formula; system; method; remark; result
α-cristobalite SiO₂(101) surface with 4.9 single silanol groups per nm²; "O atom (bonded to C and Ti; one of 4 alike) of intact adsorbed Ti(OEt)4, surface concentration Γ = 0.61 nm⁻²"; HSE06 ΔSCF on r2SCAN+rVV10 geometries; its lab check passed, but had no case like this; "E_B(O 1s) (adsorbate-free surface E_vac = 0, calibrated to one experimental line) 536.62 eV; O 1s chemical shift referenced to the substrate's own O 1s line -1.33 eV"
monoclinic HfO2(010) between W(110) electrodes; "O atom (bonded to 3 Hf at 2.03 to 2.15 Å; 4.4 Å into the monoclinic HfO2(010) from the electrode's outer plane) in a stack"; LAK ΔSCF on r2SCAN geometries; "atoms' shifts narrowly missed their lab check; one small model of the interface; the oxide's binding energies are probably too high"; XPS binding energy of O 1s with respect to the Fermi level, calibrated to a single experimental line 530.88 eV
hydroxylated monoclinic HfO2(-111), with 2.3 terminal OH and 2.3 bridging OH per nm²; "surface O atom (bonded to H and Hf, and to Al of the adsorbate; accepting an H bond from O; level with the adsorbate-free surface's top heavy atom) beside intact adsorbed AlMe3, coverage 0.76 per nm²"; HSE06 ΔSCF on r2SCAN+rVV10 geometries; its lab check passed, but had no case like this; "E_B(O 1s) (adsorbate-free surface E_vac = 0, calibrated to one experimental line) 537.32 eV; O 1s chemical shift referenced to the substrate's own O 1s line 2.12 eV"
non-crystalline InGaZnO₄ carrying 6.9 OH per nm² of surface; "surface O atom (bonded to Ga, and to W of the adsorbate; 0.6 Å below the adsorbate-free surface's top heavy atom) beside the adsorbed product of the step O-WF5* + H2O → O-WF4(OH)* + HF (earlier: WF6 binds at O-H and loses F as HF), surface concentration Γ = 0.86 nm⁻²"; r2SCAN ΔSCF on r2SCAN+rVV10 geometries; "its lab check passed, but had no case like this; one small patch, and a learned potential made the glass; the surface is metastable, as it has a lower form; the product may have lower forms"; "E_B(O 1s) (adsorbate-free surface E_vac = 0, calibrated to one experimental line) 536.51 eV; O 1s chemical shift referenced to the substrate's own O 1s line 1.96 eV; initial-state O 1s chemical shift referenced to the substrate signal 1.62 eV; final-state term of ΔE_B(O 1s) relative to the substrate peak 0.34 eV"
bare Cu(111) slab; O atom (bonded to H and C) of intact adsorbed ethylene glycol, surface concentration Γ = 1.14 nm⁻²; PBEsol ΔSCF on r2SCAN+rVV10 geometries; -; Fermi-referenced O 1s XPS binding energy calibrated to a single measured peak 532.50 eV
Ir(111) with one fcc-bound O atom per four top-layer Ir atoms (2×2 periodicity); "surface O atom (bonded to Ir, and to Si of the adsorbate; 0.8 Å above the adsorbate-free surface's top heavy atom) beside reacted SiH2 (split into SiH (on Ir and O) and H (on Ir)), surface concentration Γ = 0.98 nm⁻²"; r2SCAN ΔSCF on r2SCAN+rVV10 geometries; "its lab check passed, but had no case like this; other products may be lower"; Fermi-referenced O 1s XPS binding energy calibrated to a single measured peak 528.99 eV
Ru(0001)-(2×2) with 0.25 ML of O in hcp sites; "surface O atom (bonded to 3 Ru, and to Si of the adsorbate; 0.2 Å above the adsorbate-free surface's top heavy atom) beside reacted SiH(NMe2)3 (split into C6H18N3Si (on O) and H (on Ru)), surface concentration Γ = 0.99 nm⁻²"; PBEsol ΔSCF on r2SCAN+rVV10 geometries; "its lab check passed, but had no case like this; other products may be lower"; Fermi-referenced O 1s XPS binding energy calibrated to a single measured peak 531.54 eV
TaN(001)–amorphous Al₂O₃–TaN(001) junction with O added at an areal density of 4.8 nm⁻²; "O atom (bonded to 4 Al at 1.87 to 2.01 Å; 3.8 Å into the amorphous Al2O3 from the electrode's outer plane) in a stack"; r2SCAN ΔSCF; "atoms' shifts narrowly missed their lab check; one small model of the interface; the stack has a lower, rebuilt form; the oxide's binding energies are probably too high"; XPS binding energy of O 1s with respect to the Fermi level, calibrated to a single experimental line 533.46 eV
hydroxyl-terminated α-Al₂O₃(0001) at a bridging OH coverage of 15.3 nm⁻²; "surface O atom (bonded to 2 Al, and to Si of the adsorbate; accepting an H bond from O; 0.1 Å above the adsorbate-free surface's top heavy atom) beside the adsorbed product of the step O-H* + SiH2(NEt2)2 → O-SiH2(NEt2)* + HNEt2, surface concentration Γ = 0.73 nm⁻²"; PBEsol ΔSCF on r2SCAN+rVV10 geometries; "its lab check passed, but had no case like this; the product may have lower forms"; "E_B(O 1s) (adsorbate-free surface E_vac = 0, calibrated to one experimental line) 535.23 eV; O 1s chemical shift referenced to the substrate's own O 1s line 0.89 eV"
gaseous acetylacetone (enol) (Hacac); "O atom (bonded to C; accepting an H bond from O), isolated, in vacuum"; RPBE ΔSCF on r2SCAN+rVV10 geometries; -; "O 1s BE (vs. E_vac, one-point calibration to experiment) 537.13 eV; O 1s core-level shift with respect to O bound to 2 H atoms in gaseous H₂O -2.77 eV"
OH-terminated m-ZrO₂(-111) (4.5 bridging OH nm⁻²); "surface O atom (bonded to 3 Zr, and to Zr of the adsorbate; 0.7 Å below the adsorbate-free surface's top heavy atom) beside the adsorbed product of the step (O)2Zr(C5H5)(NMe2)* + H2O → (O)2Zr(C5H5)(OH)* + HNMe2 (earlier: ZrCp(NMe2)3 binds at O-H and loses NMe2 as HNMe2, then the grafted group loses NMe2 as HNMe2 to another O-H), surface concentration Γ = 0.75 nm⁻²"; r2SCAN ΔSCF on r2SCAN+rVV10 geometries; "its lab check passed, but had no case like this; the product may have lower forms"; "E_B(O 1s) (adsorbate-free surface E_vac = 0, calibrated to one experimental line) 534.66 eV; O 1s chemical shift referenced to the substrate's own O 1s line 0.00 eV; initial-state O 1s chemical shift referenced to the substrate signal 0.04 eV; final-state term of ΔE_B(O 1s) relative to the substrate peak -0.04 eV"
hydroxylated hexagonal La₂O₃(0001) (10.0 OH/nm²); "surface O atom (bonded to 3 La, and to Hf of the adsorbate; 0.9 Å below the adsorbate-free surface's top heavy atom) beside the adsorbed product of the step O-H* + HfCl4 → O-HfCl3* + HCl, surface concentration Γ = 0.83 nm⁻²"; r2SCAN ΔSCF on r2SCAN+rVV10 geometries; "its lab check passed, but had no case like this; one of several forms of this termination; the surface is metastable, as it has a lower form; the product may have lower forms; a little less sure, as it converged slowly"; E_B(O 1s) (adsorbate-free surface E_vac = 0, calibrated to one experimental line) 533.10 eV
AlN(10-10) surface with every topmost Al capped by one OH and every topmost N by one H; "surface O atom (bonded to H and Al, and to Hf of the adsorbate; donating an H bond to O; level with the adsorbate-free surface's top heavy atom) beside the adsorbed product of the step O-H* + Hf(NMe2)4 → O-Hf(NMe2)3* + HNMe2, surface concentration Γ = 1.08 nm⁻²"; HSE06 ΔSCF on r2SCAN+rVV10 geometries; "its lab check passed, but had no case like this; the surface is metastable, as it has a lower form; the product may have lower forms"; E_B(O 1s) (adsorbate-free surface E_vac = 0, calibrated to one experimental line) 536.63 eV
Mo(110) surface with a 1/2 ML (2×1) oxygen overlayer in threefold sites; "surface O atom (bonded to H and 3 Mo; donating an H bond to O; 0.2 Å above the adsorbate-free surface's top heavy atom) beside reacted MeSO3H (split into CH3O3S (on Mo) and H (on O)), surface concentration Γ = 0.89 nm⁻²"; PBEsol ΔSCF on r2SCAN+rVV10 geometries; "its lab check passed, but had no case like this; other products may be lower"; Fermi-referenced O 1s XPS binding energy calibrated to a single measured peak 532.30 eV
β-Si3N4(0001) with 6.0 F and 6.0 NH per nm²; "O atom (in C4H12HfO4; bonded to C and Hf, and to Si of the surface) of reacted Hf(OMe)4 (turned into C4H12FHfO4 (with F from the slab, on Si)), surface concentration Γ = 0.67 nm⁻²"; HSE06 ΔSCF on r2SCAN+rVV10 geometries; "its lab check passed, but had no case like this; other products may be lower"; E_B(O 1s) (adsorbate-free surface E_vac = 0, calibrated to one experimental line) 538.27 eV
TiN(111), with a full layer of O in the places of the next N, and H on one O in three; "O atom (in C5H14AlO; bonded to H, C and Al; donating an H bond to O) of reacted AlMe2(OiPr) (turned into C5H14AlO (with H from the slab, on O)), coverage 1.08 per nm²"; RPBE ΔSCF on r2SCAN+rVV10 geometries; "its lab check passed, but had no case like this; an idealized termination; other products may be lower; the hole is probably overscreened in this small cell"; Fermi-referenced O 1s XPS binding energy calibrated to a single measured peak 533.66 eV